Calculated properties

AlVAs2I2 in Amm2, orthorhombic, ε_[100] = -3%, uniaxial by PBE+D3(BJ) => first-shell Al bond distance (max.) 2.550 Å, mean transverse normal strain 0.083 %
In2Ga3AlP6 in Cm, monoclinic, at p = 3 GPa by r²SCAN => first-shell Al bond distance (max.) 2.637 Å, volume change -4.076 %
Al5InWO12 in P1, triclinic, (001) biaxial strain, ε = +0.5% by GGA-PBE => first-shell Al bond distance (max.) 2.125 Å, εzz (z normal to the (001) plane) -0.616 %
MgInAlO4 in Imma, orthorhombic, ε_[001] = +2%, uniaxial by GGA-PBEsol => first-shell Al bond distance (max.) 1.983 Å, mean transverse normal strain -0.733 %
Sc5InAlN7 in Cm, monoclinic, (001) biaxial strain, ε = -1.6% by r²SCAN => first-shell Al bond distance (max.) 2.148 Å, εzz (z normal to the (001) plane) 0.800 %
In3Ga2AlP6 in Cm, monoclinic, (001) biaxial strain, ε = +0.75% by LDA => first-shell Al bond distance (max.) 2.424 Å, εzz (z normal to the (001) plane) -0.725 %
Ga4ScAlN6 in Cm, monoclinic, ε_[001] = -3.6%, uniaxial by r²SCAN => first-shell Al bond distance (max.) 1.923 Å, mean transverse normal strain 1.091 %
Li2AgAl3O6 in C2/m, -2.4% biaxial strain in the (001) plane by GGA-PBE => first-shell Al bond distance (max.) 2.065 Å, εzz (z normal to the (001) plane) 2.112 %